## La2YO3 in #164, under biaxial strain of +2.4% in the (0001) plane, other dimensions fixed
HSE results
lowest optical phonon frequency at Γ (imaginary shown as negative): 93.52 cm⁻¹

## HfCu4Zn in #216
HSE results
lowest optical phonon frequency at Γ (imaginary shown as negative): 96.76 cm⁻¹

## zinc silicon arsenide in #160, -2% isotropic strain within the (11-20) plane
GGA-PBEsol results
lowest optical phonon frequency at Γ (imaginary shown as negative): 55.67 cm⁻¹

## WV3N4 in #156
HSE results
lowest optical phonon frequency at Γ (imaginary shown as negative): 52.57 cm⁻¹

## B4 zinc oxide
HISS results
lowest optical phonon frequency at Γ (imaginary shown as negative): 103.8 cm⁻¹

## Zr2Ti2PbAs in #107, in the unit cell of Zr2Ti2PbSb
r²SCAN results
lowest optical phonon frequency at Γ (imaginary shown as negative): 81.46 cm⁻¹

## Sc6AlN7 in #71, under biaxial strain of +1.6% in the (001) plane, other dimensions fixed
r²SCAN results
lowest optical phonon frequency at Γ (imaginary shown as negative): -170.3 cm⁻¹

## PdP2O6 in #53, [100] axis strained by +3%, remaining dimensions unchanged
MACE-MPA-0 (machine-learned potential) results
lowest optical phonon frequency at Γ (imaginary shown as negative): 54.21 cm⁻¹